LAK on r2SCAN geometries predicts that an In atom (neighbours O at 2.06, 2.14, 2.16, 2.20 and 2.20 Å; H at 2.17 Å; nearest metal Ga at 2.97 Å; 2.17 Å from the defect) at an O vacancy holding one H (charge 0; as H on metal; the missing O was bonded to 3 In and 1 Zn; nearest metals Zn at 1.8 Å, In at 1.9 Å, In at 2.3 Å, In at 2.3 Å and Ga at 3.5 Å) in InGaZnO<sub>4</sub> (amorphous) (remark: a learned potential made the glass; it may ionize in a larger cell; this form is never the stable one in HSE06) has a l = 0 component of the spin population in the atom's PAW augmentation sphere of 0.007 electrons, a p-projected spin density integrated over the atomic PAW sphere of 0.004 electrons and a d component of the site-projected spin magnetisation (PAW sphere) of 0.003 electrons.